r2SCAN+rVV10 gives the 6-cation-layer rutile (P42/mnm) TiO2(101) slab in vacuum (2×1 slab model with a 50 Å² cross section, 1 H2O added to each of its two faces) (remark: this method missed its lab check) an E_surf (mean of both faces, relative to the crystal and free H2O at 0 K) of 0.96 J/m2 and an adsorption energy per H2O relative to the bare film (negative if favorable) of -1.576 eV.
harmonic transition-state theory on optB88-vdW//rev-vdW-DF2 gives the reaction CH2NH(a) → CHNH(a) + H(a) on δ-Ni2Si(100), Ni termination, b < a < c axis convention (remark: the same calculation in rev-vdW-DF2 missed its lab check on barriers) a log10 k_fwd (s⁻¹) at 200 °C of 8.8, a log10 k_fwd (s⁻¹) at 300 °C of 9.6, a log10 k_fwd (s⁻¹) at 400 °C of 10.2, a log10 of the reverse rate constant in s⁻¹ at 300 °C, per site at unit coverages of 9.1 and a log10 of the probability of reaction per surface impingement from the gas at 300 °C of 0.0.
PBEsol predicts that the band of the antisymmetric N-H stretch of weakly hydrogen-bonded NH2 bonded to Si (3 modes per cell) at the reacting site after the step N-H* + SiMe3(NMe2) → N-SiMe2(NMe2)* + CH4 on β-Si3N4(0001) with 6.0 NH2/nm² and 6.0 NH/nm² (1.5 nm² per periodic cell) (remark: the product may have lower forms) has a mean internuclear distance r of the bonds taking part in the stretch of 1.022 angstrom.
scalar-relativistic r2SCAN gives an isolated pair of neutral Ti and Mo atoms (lowest electronic state found) a highest occupied molecular orbital (HOMO) energy at r = 2 Å of -4.06 eV.
RPBE//rev-vdW-DF2 gives SiH3* dissociation to SiH2* + H* at the (321) surface of molybdenum (remark: not checked against measurements) a reaction energy for separately adsorbed reactants and products of -0.48 eV.
r²SCAN gives an O atom (bonded to 1 In and 2 Ga; 3.92 Å from the defect) at an O vacancy (charge +2; the missing O was bonded to 4 In; nearest metals In at 2.0 Å, In at 2.2 Å, In at 2.5 Å, Ga at 3.2 Å and In at 3.5 Å) in amorphous oxide of In and Ga in the atomic ratio 1:2 (remark: such values missed their lab check; a learned potential made the glass; includes a lasting rearrangement of the glass) a NQCC C_Q for ¹⁷O of 5.79 MHz and a η (EFG) of 0.54.
transition-state theory on rev-vdW-DF2//r2SCAN+rVV10 gives the reaction O-H* + MoO2Cl2 → O-MoO2Cl* + HCl at a full inhibitor layer of (diethylamino)trimethylsilane (bound by SiMe3(NEt2) + H* → SiC3H9* + C4H11N; 2.7 per nm²) on a-Al2O3 slab with 7.2 surface OH per nm² (surface cell area 1.11 nm², p = 10 Pa) (remark: not checked against measurements; one patch of a glass that a learned potential made; the slab has a lower form; with estimated vibrations) an E_a(from adsorbed state, 400 °C) in the Arrhenius rate law of 0.72 eV, a log10 of the forward rate constant from the adsorbed state (s⁻¹) at 400 °C of 7.8, a decadic logarithm of the reverse reaction rate constant, k in s⁻¹, at 400 °C of 8.7 and a lg of the reactive collision probability at the surface at 400 °C of -7.7.
LAK predicts that O on N's site in a stack of amorphous HfO2 between TiN(001) electrodes with 5.2 more O per nm² (4.3 Å inside the electrode from interface 1, at a site bonded to 6 Ti, 8.6×10¹³ per cm²) (remark: one site in one model; not checked against measurements) has a formation energy with E_F at the electrode Fermi level, relative to O2 and N2 molecules of -1.62 eV.
HSE06 gives In on Si's site next to interstitial Na in diamond cubic Si (space group Fd-3m) (in its lowest form at each charge) a relaxation volume in charge state 0 of 24.6 Å3, a biaxial strain coefficient of the formation energy, (001) plane, tensile strain positive, charge state q = 0 of -189 meV/%, a rate of change of the formation energy with uniaxial-stress tensile strain along [110], q = 0, lowest value over orientations of -97 meV/% and a rate of change of the formation energy with uniaxial-stress tensile strain along [110], q = 0, highest value over orientations of -80 meV/%.
r²SCAN gives a defect pair of a germanium-on-silicon substitution and a sulfur-on-oxygen substitution (Ge(Si)–S(O)) in α-quartz silica (net charge 0 e) a mean Bader charge per atom for 2 O atoms lying 2.3 Å from the defect center of -1.46 e, a QTAIM charge of a single O atom 2.4 Å away from the defect centre of -1.45 e, a QTAIM charge of a single Si atom 2.6 Å away from the defect centre of 3.15 e, a QTAIM charge of a single O atom 3.1 Å away from the defect centre of -1.63 e, a QTAIM charge of a single Si atom 3.2 Å away from the defect centre of 3.25 e and a QTAIM charge of a single O atom 3.2 Å away from the defect centre of -1.63 e.
r²SCAN predicts that an O atom (bonded to 2 In and 2 Zn; to 1 In, 1 Ga and 2 Zn without the defect; 3.17 Å from the defect) at an O vacancy holding one H (charge -1; as H on metal; the missing O was bonded to 2 In and 1 Zn; nearest metals In at 1.6 Å, In at 1.8 Å, Zn at 2.2 Å, Zn at 2.6 Å and In at 3.4 Å) in amorphous InGaZnO4 of low density (5.24 g/cm³) (remark: such values missed their lab check; a learned potential made the glass; metals trap two of the electrons, and in HSE06 such forms are almost never as stable as charge +1) has a NQCC C_Q for ¹⁷O of 2.38 MHz and a η (EFG) of 0.83.
ωB97X-D3(BJ) predicts that gaseous AlCl2(NHtBu)⁺ (doublet, cation of: (tert-butylamido)dichloroaluminium) has a distance from the aluminum centre to a ligand chlorine atom of 2.041 angstrom, an Al–N separation of 1.902 angstrom, a chlorine–aluminum–chlorine angle of 134 ° and a bond angle ∠(Cl–Al–N) of 113 °.
r2SCAN+rVV10 predicts that one Ne atom in phosphosilicate glass with one P to eight Si (modelled as Si32P4O74) (at one cell's lowest site, centred 2.96 Å from the nearest atom of the undisturbed glass, closest contact Ne to O 2.96 Å, at rest) (remark: the glass is a bond-switching model) has a Bader effective charge of neon of -0.01 e, a maximum atomic displacement of the glass of 0.02 angstrom and a glass strain energy of 0.00 eV.
HSE06 on r2SCAN geometries predicts that an O atom (bonded to 2 In and 1 Zn; 1.88 Å from the defect) at interstitial H (charge +1; as a hydroxyl; nearest metals In at 2.3 Å, Zn at 2.5 Å, In at 2.6 Å, Zn at 3.0 Å and In at 3.1 Å) in amorphous In-Ga-Zn-O (In:Ga:Zn = 2:1:3) (remark: such values missed their lab check; a learned potential made the glass) has a NQCC C_Q for ¹⁷O of 4.27 MHz.
B2GP-PLYP-D3(BJ)//ωB97X-D3(BJ) gives gaseous BF2(NH2) (name: aminodifluoroborane) a vertical IP of 11.48 eV.
r2SCAN-D4//rev-vdW-DF2 gives solid Al(CH2SiMe3)3 (CH2SiMe3 has SMILES C[Si](C)(C)[CH2-]) (molecular crystal, space group P-1, Z = 2 in the primitive cell, hypothetical structure based on the In analogue) (remark: the same calculation in rev-vdW-DF2 missed its lab check on differences between like compounds) a static sublimation energy without vibrational contributions of 114.8 kJ mol⁻¹, a subl. enthalpy (298 K, ΔE_static − 2RT approximation) of 109.9 kJ mol⁻¹ and a dispersion component (D4) of the static energy of sublimation of 79.5 kJ mol⁻¹.
harmonic transition-state theory on optB88-vdW//rev-vdW-DF2 gives BHF* dissociation to BF* + H* at the (110) surface of tungsten (remark: the same calculation in rev-vdW-DF2 missed its lab check on barriers) a log10 k_fwd (s⁻¹) at 200 °C of 11.8, a log10 k_fwd (s⁻¹) at 300 °C of 12.0, a log10 k_fwd (s⁻¹) at 400 °C of 12.1 and a log10 of the reverse rate constant in s⁻¹ at 300 °C, per site at unit coverages of 9.5.
HSE06 predicts that a defect pair of an oxygen vacancy and an oxygen vacancy (V(O)–V(O)) in ordered Hf0.5Zr0.5O2 (space group Pc) (polar orthorhombic phase, Hf and Zr in alternate (001) planes, charge -1, spin 1/2, on the O site with 2 Hf and 2 Zr at a mean 2.19 Å and the O site with 2 Hf and 2 Zr at a mean 2.19 Å, about C1 symmetry, nucleus: Hf with 7 O at 2.04 to 2.26 Å, 3.5 Å from the atom with the most spin) (remark: hardly checked against measurements for such a metal; this charge is never the stable one; the isotropic part lacks core polarization) has a ¹⁷⁷Hf principal hyperfine coupling constant (smallest in magnitude) of 10.3 MHz, a hafnium-177 hyperfine interaction tensor eigenvalue with the middle absolute value of 11.3 MHz and a ¹⁷⁷Hf A-tensor eigenvalue of largest magnitude of 12.0 MHz.
r2SCAN ΔSCF predicts that a Zn atom (neighbours O at 1.97, 2.02 and 2.07 Å; H at 1.66 Å; nearest metal Zn at 2.60 Å; 1.66 Å from the defect) at interstitial H (charge -1; as H on metal; nearest metals Zn at 1.7 Å, Zn at 1.7 Å, Zn at 2.9 Å, In at 2.9 Å and Zn at 3.1 Å) in amorphous oxide of In and Zn in the atomic ratio 1:3 (remark: not checked against measurements; a learned potential made the glass; usually not the lowest form at this charge; without the cell's charged background, about 0.2 eV higher per unit of positive charge) has a ΔE_B(Zn 2p) with respect to the pristine-film Zn average of 0.28 eV.
RPBE predicts that Mg_3 cluster on the bare TiN(111) surface with Ti as the outermost layer (best structure from the search, no reaction with the substrate) (remark: the same calculation in r2SCAN+rVV10 missed its lab check; the program warned about an electronic state; the slab's magnetism may be an artefact) has an energy gain per atom on clustering of isolated adatoms (positive if clustering is favorable) of 0.06 eV and an E_(N−1) + E_1 − E_N (adsorbed clusters and isolated adatom) of 0.14 eV.
r²SCAN gives interstitial H at the coincidence interface of RuAl(110) with Si-terminated 3C-SiC(111) (most stable site, one solute atom per 1.64 nm², matched at 13:20 surface cells, rotated by 16.1°, SiC strained by 0.8% and -1.3%) (remark: an idealized interface, with no sites tried inside the SiC) a minimum H-Ru distance from the solute of 1.72 angstrom, a minimum H-Al distance from the solute of 1.92 angstrom, a minimum H-Si distance from the solute of 2.22 angstrom, a H solute charge from Bader analysis of -0.39 e and a site volume of the H solute from Voronoi tessellation of 8.9 Å3.
r2SCAN + T-matrix and Boltzmann transport predicts that an arsenic-on-carbon substitution (As(C)) in 3C-silicon carbide (+1 charge state, excluding phonon scattering by free carriers) (remark: this method missed its lab check on dopants that give free carriers; the defect's scattering is probably a little low; may not be converged in the phonon mesh) has a κ_ph (T = 300 K, n_def = 1 × 10¹⁷ cm⁻³) of 502 W m⁻¹ K⁻¹, a phonon heat conductivity for 1 × 10¹⁸ defects per cubic centimetre at 300 K of 483 W m⁻¹ K⁻¹, a lattice thermal conductivity κ_l (300 K, 1e19 defects/cm³) of 394 W m⁻¹ K⁻¹ and a lattice thermal conductivity (LTC) with 1 × 10^20 defects/cm^3 at T = 300 K of 225 W m⁻¹ K⁻¹.
r2SCAN+rVV10 gives fluorinated wurtzite ZnO(0001), with 5.6 bridging F per nm², after adsorbing 0.9 HF per nm² (1.08 nm² cell) (remark: a rebuilt layer, which a real surface needn't reach; the polar slab has an unscreened field) an E_vac(modified) − E_vac(unmodified), each relative to the potential deep in the slab of -0.24 eV.
RPBE//rev-vdW-DF2 gives the reaction Al(N(CH3)2)2* + ScBr3* → Al(N(CH3)2)2Br* + ScBr2* on Al/Sc-terminated Al3Sc(111) (remark: this method puts whole depositions too far uphill) a reaction energy for separately adsorbed reactants and products of 0.95 eV.